DFT results

We ran PET-OMat-S (machine-learned potential) on the (110) facet of AgNiCuAl [P4mm, no. 99] (8.2-Å-thick slab) and found that its E_surf is 1.3 J/m^2. We ran PBEsol on ZrTiO₄ [Pmma, no. 51] and found that its volume per atom is 13 Å³ per atom.